First-principles data

Compound & Space group & Functional & Result \\
\hline
(CH$_3$NH$_3$)$_2$NaRuCl$_6$ & C2/m & r²SCAN+rVV10 & net magnetization 0.039 T \\
CsNa$_2$CuO$_2$ & I4/mmm & DFT-r2SCAN & hole effective mass in the ab plane 6.8 m_0; hole effective mass along c 1.8 m_0 \\